Simulation summary

With r2SCAN+rVV10//rev-vdW-DF2, we obtain for the dissociation of adsorbed Al(N(CH$_3$)$_2$)(Me-amd) into Al(N(CH$_3$)$_2$)* and Me-amd* on Al/Ni-terminated NiAl(110) (Me-amd: N,N'-dimethylacetamidinate) (remark: this method puts whole depositions too far uphill) a ΔE$_r$ (each adsorbed species calculated separately) of 0.97 eV.

With DFT-r2SCAN, we obtain for the Σ7 (111) twist grain boundary in fluorite CoSi2 (remark: not checked against measurements) a bulk W$_{sep}$ on the GB planes of 3.34 J m-2.